First-principles data

[r2SCAN+rVV10] Y4TiSb5 [P-3m1]: mass per unit volume = 6.01 g/cm^3, energy above the convex hull of competing phases = 21 meV per atom, atomization energy per atom = 4.85 eV per atom, DOS at the Fermi level = 0.21 per eV per atom
[r2SCAN meta-GGA] HfAsN3 [C2/m]: V/N = 12.1 Å^3/atom
[r2SCAN meta-GGA] Na3TbHfO5 [#13]: V/N = 12.9 Å^3/atom
[r2SCAN meta-GGA] WO [P-3m1]: magnetization M = 0.00 μ_B/atom
[r2SCAN+rVV10] FeIn2Se3S [#160]: V/N = 25.4 Å^3/atom
[DD-r2SCANH] ScF3 [#164]: calculated band gap = 11.11 eV
[r2SCAN meta-GGA] BaSiF6 [F-43m]: mass per unit volume = 3.67 g/cm^3, energy above the convex hull of competing phases = 48 meV per atom, atomization energy per atom = 5.29 eV per atom [experiment: BaSiF6 (R-3m): density 4.29 g/cm³ (294 K)]
[r2SCAN+rVV10] Nb3SbS6 [P-6m2]: enthalpy of formation = -1.12 eV per atom